## Y₂PdGe (Amm2)
r2SCAN meta-GGA results
number of electrons in occupied 4p states per Ge atom: 3.3
barycentre of the filled part of the Ge 4p band referenced to the Fermi energy: -2.10 eV

## Co₅Ru (Cm)
r2SCAN meta-GGA results
Bader volume averaged over Co sites: 10.7 Å3
Bader volume averaged over Ru sites: 14.3 Å3

## CsUVO6 (P21/c)
r2SCAN shifted to the HSE06 gap results
energy at which direct absorption first reaches 1 per micrometre: 3.92 eV
theoretical absorption onset relative to the band gap: 0.01 eV
energy at which direct absorption first reaches 10 per micrometre: 4.20 eV
direct absorption coefficient at 589 nm: 0.00 per μm
ideal solar cell efficiency for a 0.5 μm thick absorber with direct absorption only: 0.1 %

## TlTiWO₅F (Ima2)
HSE06 hybrid DFT results
theoretical band gap: 4.33 eV

## PtH₂Cl₆ (C2/c)
r2SCAN+rVV10 results
energy offset between the first and second valence bands: 0.00 eV

## MgCo₅(P₂O₇)₄ (P-1)
r2SCAN+U results
bulk/shear modulus ratio: 1.87
longitudinal sound velocity: 5.07 km/s
shear wave velocity: 2.83 km/s
Debye-averaged speed of sound: 3.16 km/s
TD: 398 K
minimum lattice thermal conductivity: 1.1 W/(m·K)

## Sc₃In₃TiSe₈ (R-3m)
r2SCAN+rVV10 results
ε2 at 3 eV excluding the intraband (Drude) term: 12
ε2 at 5 eV excluding the intraband (Drude) term: 11

## Pd₅CuAu₆ (Cmmm)
r2SCAN meta-GGA results
ε2 at 0.5 eV excluding the intraband (Drude) term: 28
ε2 at 0.75 eV excluding the intraband (Drude) term: 41
ε2 at 1 eV excluding the intraband (Drude) term: 41
ε2 at 1.25 eV excluding the intraband (Drude) term: 32
ε2 at 1.5 eV excluding the intraband (Drude) term: 25
ε2 at 2 eV excluding the intraband (Drude) term: 15